Calculated properties

- ZrTi3Sb2P2 [P3m1], neutral Ti vacancy (site 2 of 3), 32-atom cell: r²SCAN DOS within ~0.4 eV of EF 0.520 states/eV per atom
- (11-20) As1 La1 N1 Zn1 surface [R3m, #160], film thickness 5.9 Å: r²SCAN mean nearest-neighbor separation 2.108 Å, height difference between the highest and lowest nuclei in the film 4.010 Å, shortest nearest-neighbor distance 1.858 Å
- (100) Al2 S1 Se2 surface [Imm2, #44], film thickness 11.4 Å: rMS-RPBEl conduction band minimum below the vacuum level 3.54 eV
- intermetallic HfFe₅ [F-43m, #216], neutral V_{Hf}, supercell size: 24 atoms: N12 DOS within ~0.4 eV of EF 1.011 states/eV per atom, spin polarization near the Fermi level -17.38 %, total spin moment per cell 41.66 μ_B, highest spin magnetic moment among all atomic sites 2.737 μ_B
- (11-20) hexagonal perovskite BaNiO₃ surface, film thickness 11.2 Å: r2SCAN+rVV10 specific surface energy 1.20 J/m²
- (101) intermetallic ZrTiAg surface [P4/nmm, #129], film thickness 9.7 Å: r²SCAN specific surface energy 1.87 J/m²
- intermetallic Mn₃Ga₂Al [Cmmm, #65], neutral V_{Mn} (next to 4 Al, 4 Ga and 4 Mn), supercell size: 36 atoms: PBEsol+DMFT largest lasting magnetic moment of any d shell in the paramagnetic regime 2.909 μ_B, largest instantaneous d-electron local moment 3.209 μ_B
- (10-10) intermetallic FeCo₃Pd₂ surface [P-3m1, #164], film thickness 9.0 Å: r²SCAN work function Φ 4.64 eV
- BaV2P2 [I4/mmm], C substituting for P, 1 in 10: GGA-PBEsol DOS within ~0.4 eV of EF 0.664 states/eV per atom
- Cd5ZnS2Se4 [P31m], neutral Se vacancy (site 1 of 2), 36-atom cell, from the pure elements: GGA-PBEsol energy of formation 2.77 eV
- zirconium vanadium oxide (ZrVO₄) [P2/c, #13], neutral Cuᵢ, supercell size: 24 atoms: HSE06 (remark: doubtful) computed largest gap near EF 1.500 eV
- intermetallic TiPdIn [P-62m, #189]: GGA-PBEsol ΔHf -0.47 eV/atom
- (001) intermetallic HfTi₅In₆ surface [Immm, #71], film thickness 19.0 Å: HSE06 DOS within ~0.2 eV of EF 0.629 states/eV per atom
- lanthanum silver copper germanide (La₂AgCu₄Ge₃) [P-4m2, #115]: r²SCAN DOS within ~0.4 eV of EF 0.393 states/eV per atom
- SrCaIr3Rh [R3m]: GGA-PBEsol DOS within ~0.4 eV of EF 0.985 states/eV per atom, ΔE_mix vs. R-3m Sr₂Ir₃Rh and R-3m Ca₂Ir₃Rh 10.63 meV/atom
- Ba4AgIn [P4/mmm], (101) surface, 15.9 Å film: r²SCAN DOS within ~0.2 eV of EF 1.070 states/eV per atom
- Cl2 Pd1 Se6 [P2₁/c, #14]: HSE06+D3(BJ) computed largest gap near EF 1.952 eV, computed ε(lowest unoccupied) − ε(highest occupied) 1.952 eV
- hafnium zirconium gallium antimonide (HfZr₅GaSb₂) [Amm2, #38]: GGA-PBEsol longitudinal sound speed in the polycrystalline material 5.036 km s⁻¹, speed of sound (shear waves, polycrystal) 2.789 km s⁻¹, θD^el 334.3 K
- Hf2Ag5Au3 [Amm2]: r²SCAN mean Ag–neighbor distance (10 nearest neighbors) 2.896 Å
- intermetallic ScCo₄Al₈ [I4/mmm, #139], neutral Al_{Co}, 26-atom cell, chemical potentials of the pure elements: SCAN+rVV10 (remark: doubtful: it includes the strain energy of another functional's geometry) energy of formation 0.91 eV
- intermetallic Nb₆Mo₅Rh [C2/m, #12], neutral V_{Mo} (site 3 of 3), supercell size: 24 atoms: MGGAC DOS within ~0.4 eV of EF 0.651 states/eV per atom
- As1 Sc3 Te2 [C2/c, #15]: r²SCAN DOS within ~0.4 eV of EF 0.542 states/eV per atom
- Cd1 Ge1 K2 Se4, slab model of the (100) surface, approximately 8 Å thick, indexed in the ordered unit cell, with Te on the outermost Se sites: r²SCAN VBM depth below vacuum 5.43 eV
- yttrium tin selenide (Y₅SnSe₄) [I4/m, #87], (100) surface, film thickness 18.3 Å: HSE06 computed band gap Eg 0.00 eV
- intermetallic LaYMg₂Cd₄ [P4/mmm, #123]: HSE06 DOS within ~0.4 eV of EF 0.334 states/eV per atom, arithmetic mean of the Voigt and Reuss shear moduli 28.58 GPa, aggregate Young's modulus Y (VRH) 72.63 GPa, c11 98.71 GPa, c12 20.86 GPa, c13 39.75 GPa
- UCuBi2 [P4/nmm], (100) surface, 6.8 Å film: GGA-PBEsol (remark: not the ground state) mean nearest-neighbor separation 2.898 Å, height difference between the highest and lowest nuclei in the film 4.803 Å, shortest nearest-neighbor distance 2.670 Å
- Mo1 S7 Se1 W3 [Pm, #6], neutral Wᵢ, supercell size: 24 atoms: GGA-PBEsol (remark: doubtful: the cells may differ in a second way, such as a distortion that only some of them made, so their differences needn't come from the stated change) computed ε(lowest unoccupied) − ε(highest occupied) 0.000 eV
- Nb1 Se6 Te2 W3 [P3m1, #156], neutral Nb_{Te} (site 1 of 2), 36-atom cell, chemical potentials of the pure elements: HSE06 (remark: doubtful: it includes the strain energy of another functional's geometry) energy of formation 2.77 eV
- barium lanthanum silver sulfide (BaLaAgS₃) [Cmcm, #63], Bi_{S} (5-fold site), sublattice concentration 1/18: GGA-PBEsol total spin moment per cell 1 μ_B, highest spin magnetic moment among all atomic sites 0.275 μ_B
- intermetallic Au₃In₂Sn, slab model of the (010) surface, film thickness ~8 Å, plane indexed on the ordered lattice: MS-PBEl work function Φ 3.90 eV
- intermetallic BaMgPt₂Al [I-4m2, #119]: GGA-PBEsol DOS within ~0.2 eV of EF 0.445 states/eV per atom, arithmetic mean of the Voigt and Reuss shear moduli 26.73 GPa, aggregate Young's modulus Y (VRH) 72.46 GPa, c11 111.0 GPa, c12 58.88 GPa, c13 73.21 GPa
- lanthanum oxide (La₂O₃) [R-3c, #167], (0001) surface, film thickness 5.1 Å: HSE06 specific surface energy 0.89 J/m²